Computed values

| crystal | space group | system | method | remark | result |
|---|---|---|---|---|---|
| Ni₃Ag₃Sn₂ | Pmm2 | at the lattice parameters of Ni₃Pd₃Sn₂ | GGA-PBEsol | - | calculated band gap 0.00 eV |
| ordered WSe₀.₅Te₁.₅ | P3̄m1 | P3̄m1-ordered, unlike-pair fraction 5% | HSEsol | doubtful: it includes the strain energy of another functional's geometry | energy relative to the P3m1 order with 20% unlike pairs 0.892 meV/atom |
| ordered Hf₀.₅Zr₀.₅S₂ | - | nanosheet, +3% equibiaxial in-plane strain | PBE0@PBE | - | calculated band gap 3.28 eV |
| CsCdF₃ | Pm3̄m | at the lattice parameters of CsPbF₃ | LDA | doubtful; without LO-TO splitting | highest zone-center phonon 199 cm-1 |